Calculations on an isolated Co adatom on Cu(110) under 1.5% biaxial tensile strain with transition-state theory on RPBE with r²SCAN+rVV10's prefactor (remark: not checked against measurements; the adatom is metastable, as it's lower once it enters or rearranges the surface; the prefactor is assumed, and may be tenfold off) yield an adatom-surface atom exchange rate per path at 25 °C of 1.1e+07 s⁻¹, an adatom-surface atom exchange rate per path at 100 °C of 1.3e+08 s⁻¹, an adatom-surface atom exchange rate per path at 250 °C of 2.2e+09 s⁻¹ and an adatom-surface atom exchange rate per path at 400 °C of 1.1e+10 s⁻¹.

With transition-state theory on PBEsol with r²SCAN+rVV10's prefactor, we obtain for one adsorbed Co atom on an Mo(211) substrate (remark: the same calculation in r2SCAN+rVV10 missed its lab check on barriers; functionals disagree on its spin; the prefactor is assumed, and may be tenfold off) an adatom-surface atom exchange rate per path at 25 °C of 5.5e-12 s⁻¹, an adatom-surface atom exchange rate per path at 100 °C of 3e-07 s⁻¹, an adatom-surface atom exchange rate per path at 250 °C of 0.078 s⁻¹ and an adatom-surface atom exchange rate per path at 400 °C of 78 s⁻¹.

Calculations on an isolated Ag adatom on Al(111) under 1.5% biaxial tensile strain with transition-state theory on RPBE with r²SCAN+rVV10's prefactor (remark: not checked against measurements; the prefactor is assumed, and may be tenfold off) yield an adatom-surface atom exchange rate per path at 25 °C of 180 s⁻¹, an adatom-surface atom exchange rate per path at 100 °C of 17000 s⁻¹, an adatom-surface atom exchange rate per path at 250 °C of 3.3e+06 s⁻¹ and an adatom-surface atom exchange rate per path at 400 °C of 5.9e+07 s⁻¹.